Calculated properties

Calculations on Pb2ZrTiO6 (PZT 50/50) in I4mm, No. 107 (+1.5% biaxial strain in the (001) plane, other dimensions held) with PET-OMat-S (machine-learned potential) yield an E_strained − E_unstrained of 5.552 meV per atom and a mean biaxial stress (tension positive) of 4.043 GPa.
With PET-OMat-S (machine-learned potential), we obtain for Co3NiSi8 in C2/m (+2% uniaxial strain along [100], other dimensions held) an E_strained − E_unstrained of 3.512 meV per atom and a uniaxial normal stress (compression negative) of 4.129 GPa.
With MACE-MPA-0 (machine-learned potential), we obtain for ZnSe (zinc selenide) (+1% uniaxial strain along [111]) an E_strained − E_unstrained of 0.681 meV per atom and a uniaxial normal stress (compression negative) of 0.919 GPa.
With GGA-PBEsol, we obtain for AlGa2Sb3 in P3m1, No. 156 (-1% biaxial strain in the (10-10) plane) an E_strained − E_unstrained of 2.056 meV per atom and a mean biaxial stress (tension positive) of -1.154 GPa.
With PET-OMAD-S (machine-learned potential), we obtain for NbKSe2 in P63/mmc, No. 194 (-1% biaxial strain in the (0001) plane) an E_strained − E_unstrained of 2.008 meV per atom and a mean biaxial stress (tension positive) of -1.480 GPa.
With PBE+D3(BJ), we obtain for Ga3InSe4 in P3m1, No. 156 (+2.4% uniaxial strain along [11-20]) an E_strained − E_unstrained of 3.245 meV per atom and a uniaxial normal stress (compression negative) of 1.669 GPa.
With GGA-PBEsol, we obtain for Heusler TiFe2Sn in Fm-3m (-1.5% biaxial strain in the (001) plane, other dimensions held) an E_strained − E_unstrained of 10.03 meV per atom and a mean biaxial stress (tension positive) of -7.942 GPa.
Calculations on Ti2ZrBa3O9 in P4mm, No. 99 (+1.2% uniaxial strain along [100]) with PET-OMat-S (machine-learned potential) yield an E_strained − E_unstrained of 1.076 meV per atom and a uniaxial normal stress (compression negative) of 2.128 GPa.
Calculations on Ta2As3P in Cm (-2% uniaxial strain along [001]) with PET-OMat-S (machine-learned potential) yield an E_strained − E_unstrained of 3.923 meV per atom and a uniaxial normal stress (compression negative) of -3.551 GPa.
Calculations on antiferrodistortive strontium titanate (-3.6% biaxial strain in the (001) plane, other dimensions held) with rigid-ion Morse (force field) (remark: doubtful) yield an E_strained − E_unstrained of 42.38 meV per atom and a mean biaxial stress (tension positive) of -17.30 GPa.
Calculations on alpha-quartz-type gallium arsenate (+3% biaxial strain in the (11-20) plane) with MACE-MPA-0 (machine-learned potential) yield an E_strained − E_unstrained of 5.886 meV per atom and a mean biaxial stress (tension positive) of 2.013 GPa.
With PET-OMat-S (machine-learned potential), we obtain for Mo3W4 in Fmmm, No. 69 (+1% biaxial strain in the (001) plane, other dimensions held) an E_strained − E_unstrained of 6.187 meV per atom and a mean biaxial stress (tension positive) of 6.013 GPa.
With PET-OMat-S (machine-learned potential), we obtain for Mg3CdO4 in Pm-3m (-1% biaxial strain in the (001) plane) an E_strained − E_unstrained of 1.736 meV per atom and a mean biaxial stress (tension positive) of -2.590 GPa.
Calculations on GeSi2 in I-4m2 (+1% biaxial strain in the (001) plane, other dimensions held) with SCAN yield an E_strained − E_unstrained of 2.684 meV per atom and a mean biaxial stress (tension positive) of 2.068 GPa.
Calculations on CdFe2O4 in I41/amd (+3% shear strain between [110] and [001]) with PET-OMat-S (machine-learned potential) (remark: doubtful) yield an E_strained − E_unstrained of 2.410 meV per atom and a shearing stress (τ) of 2.192 GPa.
Calculations on Zn2SSe in P-4m2, No. 115 (-1% uniaxial strain along [100]) with Stillinger-Weber (force field) yield an E_strained − E_unstrained of 0.540 meV per atom and a uniaxial normal stress (compression negative) of -0.843 GPa.
Calculations on Hg3CdSTe3 in Pmm2, No. 25 (+2.25% uniaxial strain along [100]) with r²SCAN yield an E_strained − E_unstrained of 1.842 meV per atom and a uniaxial normal stress (compression negative) of 0.764 GPa.
With GGA-PBEsol, we obtain for HfPtSi in Pnma (+1.5% biaxial strain in the (001) plane) an E_strained − E_unstrained of 7.910 meV per atom and a mean biaxial stress (tension positive) of 5.218 GPa.
Calculations on CdMgNa2 in P63/mmc, No. 194 (+4.5% uniaxial strain along [1-100]) with MACE-MPA-0 (machine-learned potential) yield an E_strained − E_unstrained of 3.971 meV per atom and a uniaxial normal stress (compression negative) of 0.907 GPa.
Calculations on Al10MoW in P312, No. 149 (+1% biaxial strain in the (0001) plane) with MACE-MPA-0 (machine-learned potential) yield an E_strained − E_unstrained of 2.510 meV per atom and a mean biaxial stress (tension positive) of 2.591 GPa.
With MACE-MPA-0 (machine-learned potential), we obtain for SnCdSi2O7 in C2, No. 5 (+1.5% biaxial strain in the (001) plane, other dimensions held) an E_strained − E_unstrained of 5.444 meV per atom and a mean biaxial stress (tension positive) of 4.568 GPa.
With optB88-vdW, we obtain for Sn2ZnHgO6 in R3, No. 146 (+2.4% biaxial strain in the (0001) plane, other dimensions held) an E_strained − E_unstrained of 15.92 meV per atom and a mean biaxial stress (tension positive) of 7.707 GPa.
With MACE-MPA-0 (machine-learned potential), we obtain for Co6NbTi in P-6m2, No. 187 (+0.75% shear strain between [0001] and [1-100]) an E_strained − E_unstrained of 0.124 meV per atom and a shearing stress (τ) of 0.442 GPa.
Calculations on Mg2YbSb2 in P-3m1, No. 164 (-0.75% biaxial strain in the (0001) plane) with PET-OMat-S (machine-learned potential) (remark: doubtful: it relaxed to a cell whose proportions differ from the given one's by over 8%) yield an E_strained − E_unstrained of 0.827 meV per atom and a mean biaxial stress (tension positive) of -0.650 GPa.
Calculations on BaCaTi2O6 in P4mm (+2% biaxial strain in the (001) plane) with GGA-PBE yield an E_strained − E_unstrained of 5.481 meV per atom and a mean biaxial stress (tension positive) of 3.728 GPa.
Calculations on alpha-silicon nitride (+2.4% biaxial strain in the (10-10) plane) with PET-OMat-S (machine-learned potential) yield an E_strained − E_unstrained of 16.95 meV per atom and a mean biaxial stress (tension positive) of 10.36 GPa.
Calculations on Cr4Mo4CN7 in P3m1, No. 156 (+2.4% biaxial strain in the (0001) plane, other dimensions held) with PET-MAD-S 1.6 (machine-learned potential) yield an E_strained − E_unstrained of 23.45 meV per atom and a mean biaxial stress (tension positive) of 16.20 GPa.
Calculations on VTaTi2Ge2Si6 in C2, No. 5 (-3% uniaxial strain along [010], other dimensions held) with PET-OMat-S (machine-learned potential) yield an E_strained − E_unstrained of 11.82 meV per atom and a uniaxial normal stress (compression negative) of -9.209 GPa.
With LDA, we obtain for CsTlCl3 (cesium thallium trichloride) in Fm-3m, No. 225 (+2% uniaxial strain along [110]) an E_strained − E_unstrained of 0.512 meV per atom and a uniaxial normal stress (compression negative) of 0.255 GPa.
With r²SCAN, we obtain for Zr3Ge3N8 in R3, No. 146 (+1% biaxial strain in the (0001) plane) an E_strained − E_unstrained of 1.149 meV per atom and a mean biaxial stress (tension positive) of 1.655 GPa.
Calculations on AlGaSc2O6 in P-6m2, No. 187 (+0.75% biaxial strain in the (10-10) plane) with GGA-PBEsol yield an E_strained − E_unstrained of 1.020 meV per atom and a mean biaxial stress (tension positive) of 2.285 GPa.
Calculations on MgGeO3 in C2/m (+1.5% uniaxial strain along [100], other dimensions held) with PET-MAD-S 1.6 (machine-learned potential) yield an E_strained − E_unstrained of 1.321 meV per atom and a uniaxial normal stress (compression negative) of 2.514 GPa.